1. amorphous InGaZnO4 of low density (5.53 g/cm³), O atom (bonded to 2 Ga and 1 Zn; 2.57 Å from the defect) at an O vacancy holding two H (charge +2; as one H on metal and a hydroxyl; the missing O was bonded to 1 Ga and 2 Zn; nearest metals Ga at 2.1 Å, Zn at 2.2 Å, Zn at 2.5 Å, Zn at 3.3 Å and Ga at 3.9 Å): r²SCAN (remark: such values missed their lab check; a learned potential made the glass) ¹⁷O quadrupolar coupling constant C_Q 5.41 MHz, EFG asymmetry parameter η 0.52